First-principles data

Compound & Case & Functional & Remark & O 1s BE shift (initial state only) vs. mean O BE of the defect-free film [eV] & Initial-state chemical shift of the O 1s XPS binding energy from the same atom's defect-free value [eV] \\
\hline
amorphous In-Ga-Zn-O (In:Ga:Zn = 1:2:1) & O atom (bonded to 2 In, 1 Ga and 1 Zn; 3.83 Å from the defect) at an O vacancy holding one H (charge -1; as H on metal; the missing O was bonded to 2 In and 1 Ga; nearest metals Ga at 1.6 Å, In at 1.9 Å, In at 2.3 Å, In at 3.2 Å and Zn at 3.3 Å) & r²SCAN & not checked against measurements; a learned potential made the glass; metals trap two of the electrons, and in HSE06 such forms are almost never as stable as charge +1; without the cell's charged background, about 0.2 eV higher per unit of positive charge; with the core hole its sign may differ & -0.01 & -0.05 \\